Calculated properties

crystal  symmetry  system  method  remark  average line energy of the Al- and As-terminated dislocation cores, sum of core, elastic strain and fault terms [eV/Å]
aluminium arsenide (AlAs)  F4̄3m  30° Shockley partials, Burgers vector 1/6⟨112⟩, line along ⟨110⟩, glide plane (111), core structure: glide set, with its core atoms paired along the line, dipole array with cores 19 Å apart  dielectric-dependent r2SCAN hybrid on r2SCAN geometries  not checked against measurements  0.433